Calculated properties

With DD-PBE0, we obtain for the O-site N dopant in low-density a-InGaZnO4 (5.24 g/cc) (at an O site originally bonded to Zn at 1.86 Å, Zn at 1.89 Å, In at 2.05 Å) (remark: a learned potential made the glass; not checked against measurements, and a related check on crystals missed; a single hole may be bound too weakly; one site in one model) a (+/0) level's depth below the conduction band minimum of 1.97 eV, a (0/−) level's depth below the conduction band minimum of 1.05 eV, a (+/0) level relative to the valence band maximum of 1.87 eV and a (0/−) level relative to the valence band maximum of 2.79 eV.